Cd7S5SeTe (R3m) by GGA-PBEsol => mean atomic volume 27 A^3/atom
rhombohedral Cu4In2Sn intermetallic (R-3m, #166), under 3 GPa pressure by GGA-PBEsol => mean atomic volume 16 A^3/atom